Calculated properties

| formula | symmetry | case | method | remark | result |
|---|---|---|---|---|---|
| Au2 Co1 Ir1 La6 | P21/c | 193Ir Mössbauer parameters | r2SCAN meta-GGA | - | quadrupole splitting (Ir) -1.92 mm/s; field gradient Vzz (Ir) -11.6 ×10²¹ V/m²; field gradient's asymmetry (Ir) 0.66 |
| La3Al5S12 | Ia-3d | at 300 K | r2SCAN meta-GGA | - | median free path (heat carriers) 190 nm; median speed (heat carriers) 3.0 km/s; median lifetime (heat carriers) 37 ps |
| Sr6Au2N | P21/c | - | r2SCAN meta-GGA | - | field gradient Vzz (Au) 12.5 ×10²¹ V/m²; field gradient's asymmetry (Au) 0.32; quadrupole coupling size (Au) 166 MHz; highest NQR line (Au) 84.3 MHz |
| BaZnAsF | P4/nmm | Pm on Ba's site, in the growth that favours it most | r²SCAN with HSE06 band edges | further charges may be stable | formation energy with Fermi level at valence band top (charge +1) -0.22 eV; formation energy with Fermi level at valence band top (charge 0) 0.77 eV |
| tetragonal scheelite BiVO4 | I41/a | interstitial O, in the growth that favours it most | r²SCAN with HSE06 band edges | - | formation energy with Fermi level at valence band top (charge +2) 1.01 eV; formation energy with Fermi level at valence band top (charge -1) 4.70 eV |
| Y2IrGeSi | C2/m | 193Ir Mössbauer spectrum | r2SCAN meta-GGA | - | quadrupole splitting (Ir) 2.11 mm/s; field gradient Vzz (Ir) 13.4 ×10²¹ V/m²; field gradient's asymmetry (Ir) 0.34 |
| Sr3BiN(110) [Pm-3m] covered by TiAlN2(001) [P4/mmm] [rock salt (100)] | - | - | r²SCAN+rVV10 with HSE06 band edges | this method failed a lab check: a barrier's change between two metals on one substrate | hole barrier 0.13 eV |
| CdSO4·H2O | P21/c | H monovacancy, 4e site at (0.43, 0.07, 0.3), most favorable growth conditions for the defect | r²SCAN with HSE06 band edges | - | formation energy with Fermi level at valence band top (charge +1) 1.15 eV; formation energy with Fermi level at valence band top (charge 0) 2.11 eV; formation energy with Fermi level at valence band top (charge -1) 3.80 eV |
| Al2 N1 Sc6 | Fm-3m | - | r2SCAN meta-GGA | - | rms displacement along one axis at 298 K (Sc) 0.084 Å; rms displacement along one axis at 298 K (Al) 0.084 Å; rms displacement along one axis at 298 K (N) 0.077 Å |
| Al4 Ir3 Pt1 Y2 | P-4m2 | - | r2SCAN meta-GGA | - | field gradient Vzz (Pt) 24.1 ×10²¹ V/m²; field gradient's asymmetry (Pt) 0.00 |
| Fe1 Rh1 Ti6 | I4/mmm | - | r2SCAN meta-GGA | - | universal anisotropy index 0.37 |
| Y3Ag2Au | P-3m1 | 197Au Mössbauer spectrum | r2SCAN meta-GGA | - | quadrupole splitting (Au) 0.25 mm/s; field gradient Vzz (Au) 2.34 ×10²¹ V/m²; field gradient's asymmetry (Au) 0.00 |